First-principles data

According to r²SCAN+rVV10, wurtzite AlN [P63mc] (remark: no self-trapped carrier was found) has an E_ST(h⁺) of 0.00 eV.
According to r²SCAN, Cu63W [#225] has a net spin moment of 0.02 Bohr magnetons per atom.
At the r²SCAN level, Fe17Ni12 [I-43m] shows a bulk modulus of 187 GPa.
At the r²SCAN+rVV10 level, Au2GeSe4Sr [#23] shows a shear modulus of 10 GPa and an elastic modulus (E) of 27 GPa.
At the r²SCAN level, Ca2Ti3O8 [C2/m] shows an average volume per atom of 12.3 Å³/atom.
According to PBEsol, Sc3AlC4 [Immm] has a ΔE_f of -0.52 eV per atom.
According to r²SCANh, Be8Cd7O16Sn [#82] (nonmagnetic calculation) has an average volume per atom of 10.4 Å³/atom.
According to r²SCAN+U, Fe13O30Ti7 [#1] has a bulk modulus of 191 GPa.